We ran r2SCAN+D3(BJ) on cubic ordered Al0.25In0.75N (P-43m) and found that its incompressibility is 159 GPa.